Zr5C3N2 in R-3m; DFT (r2SCAN); r2SCAN square-wire resistivity ρ (w = 8 nm, T = 300 K, any SOC correction included): 27.0 μΩ cm; electron Drude lifetime τ_D at T = 300 K from r2SCAN, with spin–orbit correction if any: 11.6 fs; phonon-limited resistivity at 77 K from the Ziman formula (r2SCAN, including any spin-orbit correction): 0.81 μΩ cm; Drude plasma energy at the r2SCAN level, with any correction for the spin-orbit interaction: 5.61 eV; relative increase in electron-phonon resistivity with temperature at 300 K in r²SCAN (spin-orbit correction included, if any): 0.484 % per K; resistivity anisotropy ρ_max/ρ_min: 1.58